Calculated properties

| compound | symmetry | theory | remark | mixing energy relative to Cu3As and Au3As in the Pm-3m structure [meV atom⁻¹] |
|---|---|---|---|---|
| tetragonal Cu5AuAs2 | I4/mmm | hybrid DFT (HSE06) | doubtful: it includes the strain energy of another functional's geometry | -6.989 |